Computed values

With transition-state theory on r2SCAN+rVV10, we obtain for the reaction OH* + APTES → C9H22NO3Si* + H2O (APTES = (3-aminopropyl)triethoxysilane) on non-crystalline Al₂O₃ with 7.2 surface OH groups per square nanometer (cell footprint 1.11 nm², gas pressure set to 10 Pa) (remark: this method missed its lab check on sticking probabilities; a lower path may exist; crowded by its periodic images; one patch of a glass that a learned potential made; the slab has a lower form; with estimated vibrations) a log10 of the forward prefactor in s⁻¹ at 250 °C, with the adsorbed state as the initial state of 11.9 and a log10 of the first-order rate constant for reaction of the adsorbed species, in s⁻¹, at 250 °C of -2.8.
With DD-PBE0 on HSE06 geometries, we obtain for the Osᵢ defect in diamond cubic Si in Fd3̄m, No. 227 (charge -1, spin 1/2, about D2d symmetry, nucleus: Si with 4 Si at 2.35 to 2.38 Å and 1 Os at 2.70 Å, 2.7 Å from the atom with the most spin, mean of 4 alike) a spin density integrated over the atom's Voronoi cell of 0.014 electrons.